HSE gives an O vacancy paired with a Hf vacancy in monoclinic HfO₂ [P2₁/c] (charge -1, spin 1/2, on the O site with 3 Hf at a mean 2.08 Å, about C1 symmetry, nucleus: O with 2 Hf at 1.93 to 1.98 Å, 2.79 Å from the atom with the most spin) (remark: this charge is never the stable one) a net p spin on the atom (in its PAW sphere) of 0.027 electrons.
HSE predicts that B on Si's site next to a vacancy of N in β-Si3N4 [P63/m] (charge +1, spin 1/2, on the N site with 3 Si at a mean 1.73 Å, about Cs symmetry, nucleus: N with 3 Si at 1.73 to 1.75 Å, 3.36 Å from the atom with the most spin, mean of 2 alike) (remark: this charge is never the stable one) has a net p spin on the atom (in its PAW sphere) of 0.010 electrons.
HSE predicts that Si-site Al paired with Si-site Al in α-quartz O₂Si [P3₂21] (charge -1, spin 1/2, about C1 symmetry, nucleus: O with 2 Al at 1.81 to 1.82 Å, with the most spin) has a net p spin on the atom (in its PAW sphere) of 0.696 electrons.
HSE predicts that interstitial O paired with interstitial O in alpha-Al₂O₃ (charge +2, spin 1, about C1 symmetry, nucleus: O with 4 Al at 1.87 to 1.99 Å, 2.41 Å from the atom with the most spin) has a net p spin on the atom (in its PAW sphere) of 0.060 electrons.